DFT results

wurtzite gallium(III) nitride (P6$_{3}$mc), nearest-neighbor Zn$_\text{Ga}$–Li$_\text{Ga}$ pair, charge -1, spin 1, about Cs symmetry, nucleus: Ga with 4 N at 1.92 to 1.95 Å, 1.95 Å from the atom with the most spin by r2SCAN on HSE06 geometries → nuclear quadrupole coupling constant (NQCC) of gallium-69 11.0 MHz, N↑ − N↓ in the atom's Voronoi cell -0.005 electrons